Computed values

PBEsol gives OsNbLiGe (F-43m) a Poisson's ratio (Hill average) of 0.306, a longitudinal speed of sound in a polycrystal of 5.399 km/s, a transverse speed of sound in a polycrystal of 2.852 km/s and an elastic Debye temperature of 393.1 K.

r2SCAN+SOC predicts that InPd5 (P4/mmm) has a volume of 15.8 Å³/atom.